Calculations on LaScSi (I4/mmm) with DFT-PBEsol yield a theoretical density of 4.82 g/cm^3, a signed distance to the hull of all other phases (positive above) of 27 meV atom⁻¹ and a Fermi-level density of states of 1.30 per eV per atom.
As measured, ThAl2 (P6/mmm) has a density of 6.84 g/cm³ (AlB2 type, powder, experimental density). Calculations on AlB2-type ThAl2 with DFT (LDA) yield a theoretical density of 7.08 g/cm^3, a signed distance to the hull of all other phases (positive above) of -38 meV atom⁻¹ and a Fermi-level density of states of 0.20 per eV per atom.
Calculations on Zr10Si3Sb3F (#189) (spin-unpolarized) with DFT-r2SCAN yield a theoretical density of 6.65 g/cm^3, a cohesive energy of 5.60 eV atom⁻¹ and a Fermi-level density of states of 0.692 per eV per atom.
Calculations on NdSc3Zr4O14 (#166) with DFT-r2SCAN yield a theoretical density of 5.21 g/cm^3 and a signed distance to the hull of all other phases (positive above) of 202 meV atom⁻¹.
Calculations on YGaO3 (R-3) with DFT-r2SCAN yield a theoretical density of 5.76 g/cm^3, a signed distance to the hull of all other phases (positive above) of 162 meV atom⁻¹ and a cohesive energy of 5.97 eV atom⁻¹.
With DFT-r2SCAN, we obtain for Zr4C3N (#166) a theoretical density of 6.71 g/cm^3, a signed distance to the hull of all other phases (positive above) of 5 meV atom⁻¹ and a Fermi-level density of states of 0.14 per eV per atom.
Calculations on RhPt2 (#139) with DFT-r2SCAN yield a theoretical density of 18.28 g/cm^3, a signed distance to the hull of all other phases (positive above) of -4 meV atom⁻¹, a cohesive energy of 5.63 eV atom⁻¹ and a Fermi-level density of states of 1.03 per eV per atom.
In experiments on In2S3 (I41/amd), the density is 4.63 g/cm³ and the cohesive energy is 3.45 eV per atom (heats of formation). With DFT-r2SCAN, we obtain for In2S3 (#167) a theoretical density of 4.86 g/cm^3, a signed distance to the hull of all other phases (positive above) of 21 meV atom⁻¹ and a cohesive energy of 3.46 eV atom⁻¹.
Calculations on La3HgO2 (#164) with DFT-r2SCAN yield a theoretical density of 8.22 g/cm^3, a signed distance to the hull of all other phases (positive above) of 152 meV atom⁻¹, a cohesive energy of 5.09 eV atom⁻¹ and a Fermi-level density of states of 0.50 per eV per atom.
With DFT-r2SCAN, we obtain for V2AlS (#194) (spin-unpolarized) a theoretical density of 4.59 g/cm^3, a cohesive energy of 4.40 eV atom⁻¹ and a Fermi-level density of states of 0.537 per eV per atom.
Calculations on ZrPdGa2 (#62) with DFT-r2SCAN yield a theoretical density of 8.40 g/cm^3, a signed distance to the hull of all other phases (positive above) of -20 meV atom⁻¹, a cohesive energy of 4.59 eV atom⁻¹ and a Fermi-level density of states of 0.14 per eV per atom.
Calculations on TiSi26C27 (#216) with r2SCANh yield a theoretical density of 3.27 g/cm^3 and a signed distance to the hull of all other phases (positive above) of 45 meV atom⁻¹.